Calculated properties

With r2SCAN, we obtain for Ni₂Co₄La₃ (No. 12) an elastic constant C44 of 28.7 GPa, an elastic constant C55 of 41.4 GPa, an elastic constant C66 of 28.0 GPa, an elastic constant C15 of -3.0 GPa, an elastic constant C25 of -11.9 GPa and an elastic constant C35 of -8.9 GPa.
With r2SCAN, we obtain for RuCoSc (No. 74) an elastic constant C11 of 219 GPa, an elastic constant C12 of 94.2 GPa, an elastic constant C13 of 122 GPa, an elastic constant C22 of 258 GPa, an elastic constant C23 of 156 GPa and an elastic constant C33 of 216 GPa.
Calculations on NbTi₂Si₆ (No. 21) with r2SCAN yield an elastic constant C44 of 118 GPa, an elastic constant C55 of 117 GPa and an elastic constant C66 of 152 GPa.
Calculations on La₄N₂Te₃ (No. 12) with r2SCAN+rVV10 yield an elastic constant C11 of 65.5 GPa, an elastic constant C12 of 35.1 GPa, an elastic constant C13 of 34.3 GPa, an elastic constant C22 of 91.6 GPa, an elastic constant C23 of 25.4 GPa and an elastic constant C33 of 91.9 GPa.